According to r2SCAN on HSE06 geometries, Au on Ga's site in zinc-blende GaP (F-43m) (charge +1, spin 3/2, about Td symmetry, nucleus: Ga with 4 P at 2.36 Å, 9.44 Å from the atom with the most spin, mean of 4 alike) (remark: the ground state is unsure) has a net spin within the atom's Voronoi cell of 0.000 electrons.
At the DFT-r2SCAN level, a Ga atom (bonded to 4 O; 2.84 Å from the defect) at an O vacancy holding one H (charge +1; as H on metal; the missing O was bonded to 2 In and 1 Ga; nearest metals In at 1.8 Å, In at 2.2 Å, Ga at 2.8 Å, In at 3.2 Å and In at 3.6 Å) in amorphous InGaZnO_x (In/Ga/Zn molar ratio 10/1/1) (remark: such values missed their lab check; a learned potential made the glass) shows a gallium-71 quadrupolar coupling C_Q of 19.2 MHz and an electric field gradient asymmetry parameter of 0.62.
At the r2SCAN+rVV10//rev-vdW-DF2 level, Ru(Me-amd)2(CO)2 adsorbed on Al-terminated RuAl(100) precovered with 13.6 H per nm² (1.61 nm² cell, Me-amd: N,N'-dimethylacetamidinate) (remark: the same calculation in rev-vdW-DF2 missed its lab check on clean surfaces) shows a chemisorption or physisorption energy (negative if bound) of -3.74 eV and a weakening of adsorption relative to the clean surface (positive if weaker) of -1.50 eV.
At the DFT-HSE06 level, the scandium-niobium pair (Sc(Zr)–Nb(Zr)) in m-ZrO₂ (charge +1, spin 1/2, about C1 symmetry, nucleus: Sc with 7 O at 2.12 to 2.31 Å, part of the defect, 2.2 Å from the atom with the most spin) (remark: a lower, rearranged state exists) shows a net spin within the atom's Voronoi cell of -0.007 electrons, an integrated s spin density inside the atomic PAW sphere of -0.001 electrons, an atomic p spin population ρp (PAW sphere) of -0.002 electrons and a d-orbital spin population in the atom's PAW sphere of -0.007 electrons.